Computed values

CoFe2CrO6 (R32) by r2SCAN+U -> cell volume per atom 9.7 A^3/atom
Ti2Sn (P63/mmc) by DFT-r2SCAN -> cell volume per atom 18.7 A^3/atom